Calculated properties

As5 Fr4 Sb1 (space group No. 8) was studied in PET-MAD-S 1.6 (machine-learned potential), where its maximum zone-centre phonon frequency ω_max of the modelled cell equals 287.2 1/cm and its mixing enthalpy with respect to Fmmm Fr₂Sb₃ and Fmmm Fr₂As₃ equals 5.269 meV atom⁻¹.
Within GGA-PBEsol, Cl1 I1 K2 (space group No. 123) is found to have a maximum zone-centre phonon frequency ω_max of the modelled cell of 149.1 1/cm and a mixing enthalpy with respect to Fm3̄m KCl and Fm3̄m KI of 51.17 meV atom⁻¹.
CsRbLiSb (space group P21/m) was studied in GGA-PBEsol, where its maximum zone-centre phonon frequency ω_max of the modelled cell equals 436.1 1/cm, its median optical excitation energy equals 2.734 eV and its mixing enthalpy with respect to Cmcm Cs₂LiSb and Cmcm Rb₂LiSb equals -0.315 meV atom⁻¹.
LiGaO₂ (lithium gallium oxide) (space group No. 160) was studied in GGA-PBEsol, where its maximum zone-centre phonon frequency ω_max of the modelled cell equals 739.1 1/cm.